cubic BaZrO3 (space group Pm-3m), at 1.5 GPa
functional: GW (G₀W₀@PBE)
calculated bandgap: 4.54 eV
lab value: BaZrO3 (cubic perovskite, Pm-3m) at ambient pressure: band gap 5.3 eV

YGdSi4 (space group I-4m2, tetragonal), +3.38% shear strain between [001] and [100]
functional: r2SCAN+rVV10
calculated bandgap: 0.00 eV

TiO2 (space group P4_2/mnm, tetragonal), on the lattice of GeO2
functional: LDA
calculated bandgap: 1.97 eV
lab value: unstrained TiO2 (rutile, P42/mnm): band gap 3.0 eV (bulk)

2H-SiC, -1.2% biaxial strain in the (10-10) plane
functional: PBE0@PBE
calculated bandgap: 3.78 eV
lab value: unstrained SiC (2H, P63mc): band gap 3.33 eV

matlockite-type CaFBr
functional: GGA-PBEsol
calculated bandgap: 5.06 eV

SiO2 (space group P6_222, hexagonal), -0.75% biaxial strain in the (10-10) plane
functional: HSE06@PBE
calculated bandgap: 7.48 eV
lab value: unstrained SiO2 (phase not stated): band gap 8.95 eV

GaP (space group R-3m, rhombohedral), -0.75% biaxial strain in the (0001) plane
functional: GW (G₀W₀@PBE)
calculated bandgap: 1.20 eV
lab value: unstrained GaP (phase not stated): band gap 2.26 eV (indirect, approximate)

CaSr2F6 (space group Immm, orthorhombic), at 10 GPa
functional: HSE
calculated bandgap: 9.78 eV